Calculated properties

We ran r2SCAN meta-GGA on Hf1 Ir1 La1 (space group #129) and found that its per-atom electron population of the occupied Ir(5d) states is 7.9 and its mean energy of the filled iridium 5d states measured from the Fermi level is -3.03 eV.

When Al2 Pt2 Rh1 Zn1 Zr3 (space group #38) is calculated with r2SCAN meta-GGA, the Im ε_inter at ħω = 3 eV is 15 and the Im ε_inter at ħω = 5 eV is 9.9.

We ran r2SCAN meta-GGA on Ru3 Ta4 V1 (space group #123) and found that its Ta–Ru nearest-neighbor distance is 2.71 Å and its Ta–V nearest-neighbor distance is 2.71 Å.

We ran r2SCAN meta-GGA on Ag1 Ba1 Si2 (space group #63) and found that its avg. Im ε_inter for λ from 800 to 2500 nm is 22.